First-principles data

Calculations on ZrSe2I2 in P-1 with PET-OMat-S+D3(BJ) (machine-learned potential) yield a bulk modulus of 20 GPa.
Calculations on Ga replacing In (site 2 of 2) in ordered In0.75Al0.25P0.5As0.5 in Amm2 (1 out of 12) with DFT (r2SCAN) yield a substitution energy of -0.24 eV.
With r2SCAN+D4, we obtain for a neutral Ag interstitial in In4Ag9 in P-43m (Ag-rich environment, 52 atoms per supercell) (remark: doubtful) a formation energy of 1.40 eV.
With DFT (r2SCAN), we obtain for the (100) surface plane of PdSrSi3 in I4mm (d_slab = 10.7 Å) a mean distance to the nearest neighbour of 2.578 Å, a distance between the film's outermost nuclei of 8.614 Å and a shortest distance between two atoms of 2.347 Å.
With hybrid DFT (HSE06), we obtain for Hg2SnCs2Te4 in C2/m a theoretical smallest direct gap of 1.309 eV.
With DFT (PBEsol), we obtain for a neutral N vacancy defect (site 2 of 2) in Sc10Ge4N3 in I4/mmm (simulation box of 34 atoms) a density of states within about 0.4 eV of the Fermi level of 0.679 states/eV per atom.
Calculations on the (11-20) surface of Ti4AuAsN2 in P-6m2 (4.6 Å film) with SevenNet-l3i5 (machine-learned potential) yield a surface energy of 1.49 J/m².
Calculations on Sn2NbZrSe8 in Pm with rev-vdW-DF2 yield a density of states within about 0.4 eV of the Fermi level of 0.319 states/eV per atom.
With HISS+SOC, we obtain for the (100) surface plane of TlNa2PS4 in I-42m (d_slab = 7.0 Å) a theoretical band gap of 3.33 eV.
With DFT (r2SCAN), we obtain for the (100) surface plane of BiCaO2I in I4mm (d_slab = 8.0 Å) an ionization potential of 5.50 eV.
With DFT (r2SCAN), we obtain for a neutral Sc vacancy defect (site 1 of 4) in ordered YSc2.5Ga0.5N4 in C222 (simulation box of 32 atoms) a mean outward shift of the defect site's first shell of neighbours of 0.232 Å and a largest shift of a host atom of 0.267 Å.
With DD-r2SCANH, we obtain for a neutral Br vacancy defect (site 2 of 2) in MnAgBr3 in C2/m (simulation box of 30 atoms) a theoretical widest gap near the Fermi level of 2.067 eV, a theoretical gap between filled and empty levels of 1.270 eV, a net spin moment of the cell of 29 μB and a largest spin moment on one atom of 4.577 μB.
With MACE-MPA-0 (machine-learned potential), we obtain for Ca7Pd2Au2 in Imm2 a formation energy of -0.62 eV per atom.
Calculations on Ca3Pd2Au7 in C2/m with DFT (PBEsol) (remark: doubtful: it relaxed to a cell whose proportions differ from the given one's by over 8%) yield a volume of 19.8 Å³ per atom.
Calculations on ordered LaAs0.5Sb0.5 in P63/mmc with MACE-MPA-0 (machine-learned potential) yield a bulk modulus of 51 GPa.
Calculations on a neutral Rb interstitial in RbGeSbBr6 in P312 (simulation box of 27 atoms) with DD-RSH-CAM yield a net spin moment of the cell of 1 μB.
Calculations on B replacing C (site 2 of 2) in MoTaCN in P3m1 (12.5% B-doped) with DFT (r2SCAN) yield a density of states within about 0.4 eV of the Fermi level of 0.328 states/eV per atom.
With DFT (PBEsol), we obtain for Zn substituting for Fe (site 2 of 3) in Fe5CoNi4 in P4/mmm (20% Zn) a lattice constant a of 2.495 Å, a lattice constant c of 17.48 Å, a mean distance from the doped site to its 12 nearest neighbours of 2.515 Å and a change in volume per atom of 1.040 %.
With DFT (PBEsol), we obtain for Co substituting for Hf in HfO2 in P42/nmc (6.25% Co) (remark: doubtful) a theoretical widest gap near the Fermi level of 2.168 eV. In experiments on undoped HfO2 (phase not stated), the band gap is 5.68 eV.
With DFT (LDA), we obtain for Sn replacing Ta (3-fold site) in hexagonal perovskite Ta4Ba5O15 (1 out of 4) a net spin moment of the cell of 1 μB and a largest spin moment on one atom of 0.333 μB.
With PBEsol+DMFT, we obtain for MoTaSSe3 in P3m1 a largest lasting moment of a d shell in the paramagnet of 0.047 μB and a largest instantaneous moment of a d shell of 1.761 μB.
With DFT (r2SCAN), we obtain for the (110) surface plane of Ni2W in Immm (d_slab = 6.4 Å) a work function of 5.03 eV.
With DFT (PBEsol), we obtain for the (100) surface plane of SnIn2Ag8 in C2/m (d_slab = 14.3 Å) a work function of 4.26 eV.
Calculations on Ti replacing Cr in A15 RhCr3 (1 out of 24) with DFT (r2SCAN) (remark: doubtful: it includes the strain energy of another functional's geometry) yield a substitution energy of -4.00 eV.
Calculations on WNb4C2N3 in P3m1 with rev-vdW-DF2 yield a density of states within about 0.4 eV of the Fermi level of 0.340 states/eV per atom.
Calculations on V substituting for Ti in Gd2Ti2O7 in Fd-3m (1 in 8) with hybrid DFT (HSE06) yield a theoretical gap between filled and empty levels of 2.952 eV, a net spin moment of the cell of 57 μB and a largest spin moment on one atom of 6.906 μB.
With HISS, we obtain for Rh9Y2Ca in C2/m a density of states within about 0.4 eV of the Fermi level of 0.557 states/eV per atom.
Calculations on Sb substituting for Si (site 2 of 2) in Ti10Ge3Si3 in Amm2 (1 in 6) with PET-OMAD-S (machine-learned potential) yield a substitution energy of 0.86 eV.
With DFT (r2SCAN), we obtain for WHf2Si2 in P4/mbm an elastic constant C33 of 277.6 GPa, an elastic constant C44 of 153.0 GPa, a Poisson's ratio (Hill average) of 0.231, a longitudinal speed of sound in a polycrystal of 5.466 km/s, a transverse speed of sound in a polycrystal of 3.235 km/s and an elastic Debye temperature of 419.0 K.
Calculations on CdZn2STe2 in Imm2 with DFT (r2SCAN) yield a formation energy of -0.64 eV per atom.
With DFT (r2SCAN), we obtain for Sn substituting for Si in Sc3CuZn3Si2 in P31m (1 in 6) a lattice constant a of 6.491 Å, a lattice constant c of 4.085 Å, a mean distance from the doped site to its 9 nearest neighbours of 2.811 Å and a change in volume per atom of 2.526 %.
Calculations on the (110) surface plane of RuSbP in Pmn21 (d_slab = 10.6 Å) with hybrid DFT (HSE06) (remark: doubtful: the run may have ended in a false, metastable or unconverged electronic or spin state) yield a theoretical band gap of 0.00 eV.